Computed values

optPBE-vdW predicts that ZrTiMo2C4 in P-1, #2 has an electronic density of states near the Fermi level (within about 0.4 eV) of 0.349 states/eV per atom. PET-OMAD-S (machine-learned potential) predicts that the neutral Cu vacancy (site 5 of 5) in SrMgCu10 in Pmmm, #47 (vs. pure elements, 24 atoms/cell) has an E_form of 1.13 eV. DFT-HSE06 predicts that a S-on-O substitution (6-fold site) in K3NO3 in I4cm, #108 (sublattice concentration 1/12) (remark: doubtful) has a computed max. energy gap near EF of 1.644 eV. DFT (LDA) predicts that a neutral Ni-on-Sn antisite defect (6-fold site) in CuNi3Sn2Sb in Cm, #8 (simulation box of 35 atoms) has an electronic density of states near the Fermi level (within about 0.4 eV) of 0.590 states/eV per atom.